Calculated properties

Formula & Space group & System & Theory & Remark & Result \\
\hline
ordered Ba0.5Sr0.5In0.5Ga0.5Al & Imm2 & - & LDA & - & calculated electronic band gap 0.00 eV \\
Hf2GaSb3 & P-4m2 & under an applied pressure of 6 GPa & r²SCAN & without LO-TO splitting & highest optical phonon frequency at Γ 215 cm^-1 \\
BeCd3S4 & I-42m & - & GW (G₀W₀@r²SCAN) & - & calculated lowest direct bandgap 2.909 eV \\
BaMg2O3 & Immm & - & PBEsol & - & average volume per atom 13.1 A^3/atom \\
MoRh2Al & P4/mmm & - & SCAN+rVV10 & - & near-Fermi-level density of states (DOS, window half-width ≈ 0.2 eV) 0.295 states/eV per atom; average electron speed at the Fermi level 6.401 10⁵ m/s \\
V5RhZn2 & P-4m2 & - & r²SCAN & - & heat of formation -0.17 eV/atom \\
Hg3S2Te & P3m1 & - & r²SCAN-L & - & heat of formation -0.11 eV/atom \\
kotulskite (PdTe) & P63/mmc & -2.25% strain applied along the [0001] axis & PBEsol+DMFT & - & maximum long-time d-shell magnetic moment in the paramagnetic phase 0.023 Bohr magnetons; largest instantaneous d-shell magnetic moment 0.742 Bohr magnetons; mass enhancement m*/m 1.030 \\
CaCdLaAg & P4mm & - & HSE06 & - & heat of formation -0.32 eV/atom \\
BaSb2Al2O7 & R32 & +1.2% strain applied along the [11-20] axis & PBEsol & - & lowest Γ-point phonon frequency excluding acoustic modes (imaginary reported as negative) 42.97 cm^-1; average high-frequency dielectric constant 3.518; orientationally averaged refractive index in the long-wavelength limit 1.876 \\
SrCaAuSb & F-43m & - & N12 & - & bulk modulus B0 43 GPa \\
BiSbGeO5 & Cm & - & HSE06 & - & calculated electronic band gap 3.52 eV \\